First-principles data

TiF3 (Pm-3m), O substituting for F, 1 in 24
functional: HSE06
D(E) averaged from about 0.4 eV below to about 0.4 eV above EF: 0.101 states/eV per atom
spin polarization ratio near the Fermi energy: 100 %
total spin magnetic moment of the cell: 7 Bohr magnetons
maximum site-projected spin moment: 0.791 Bohr magnetons

TiRuCoGe (F-43m)
functional: HSE06
net spin moment: 0.2 μB per atom

Fe8Al2Si (C2/m)
functional: HSE06
D(E) averaged from about 0.4 eV below to about 0.4 eV above EF: 0.344 states/eV per atom
spin polarization ratio near the Fermi energy: -30.35 %
maximum site-projected spin moment: 2.867 Bohr magnetons

Y2Pt3Cu(10-10) surface (P63/mmc), 9.4 Å film
functional: HSE06
remark: doubtful: it includes the strain energy of another functional's geometry
E_surf: 1.7 J/m2

MnBi2S4 (I41/amd)
functional: LDA
maximum site-projected spin moment: 4.265 Bohr magnetons

Cu2ZnAl2 (Pmmn)
functional: PBEsol
formation energy from the elements: -0.2 eV per atom

Zn3SSe2(100) surface (I-4m2), 3.9 Å film
functional: r2SCAN
E_surf: 0.4 J/m2

ordered CaRhFeAs0.5P1.5 (C2)
functional: PBEsol
P–neighbour distance averaged over the 5 closest atoms: 2.330 Å
As–neighbour distance averaged over the 5 closest atoms: 2.418 Å

Sn4OF6(010) surface (P212121), 10.7 Å film
functional: HISS+SOC
remark: doubtful: it includes the strain energy of another functional's geometry
E_surf: 0.1 J/m2

W2Mo13 (P-1), neutral Mo vacancy (site 5 of 7), 30-atom cell, Mo-rich
functional: PBEsol
energy of formation: 3.2 eV

Sr3Al2Ge4 (C2/m), (110) surface, 7.9 Å film
functional: HSE06
calculated direct band gap: 0.374 eV

Sr2ZnSb2(100) surface (Cmc21), 4.6 Å film
functional: PET-MAD-S 1.6 (machine-learned potential)
E_surf: 0.7 J/m2